CaRuO₄ in I4₁/a, No. 88 by MACE-MPA-0 (machine-learned potential) (remark: without LO-TO splitting) => highest zone-center phonon 762 cm⁻¹
Na₂Cd₂F₄BrCl in I4mm, No. 107 by GGA-PBEsol (remark: without LO-TO splitting) => highest zone-center phonon 443 cm⁻¹
NaBrF₂ in P6₃/mmc, No. 194, under uniaxial strain of -1% in the [0001] direction by r²SCAN (remark: without LO-TO splitting) => highest zone-center phonon 523 cm⁻¹
ordered HgSe₀.₈Te₀.₂ in R3m, No. 160 by Stillinger-Weber (force field) (remark: without LO-TO splitting) => highest zone-center phonon 213 cm⁻¹
B2 ZrCo by r²SCAN (remark: not the ground state; without LO-TO splitting) => highest zone-center phonon 194 cm⁻¹
Ba2ScO3 in Immm, -0.75% uniaxial strain along [001] by MACE-MPA-0 (machine-learned potential) (remark: without LO-TO splitting) => highest zone-center phonon 396 cm⁻¹
Nb₅Al₃ in Cmmm, No. 65, with the lattice vectors of Nb₅In₃ by PET-MAD-S 1.6 (machine-learned potential) (remark: without LO-TO splitting) => highest zone-center phonon 263 cm⁻¹
Ba2LaRuO6 in R-3 by PET-OMat-S+D3(BJ) (machine-learned potential) (remark: not the ground state; without LO-TO splitting) => highest zone-center phonon 723 cm⁻¹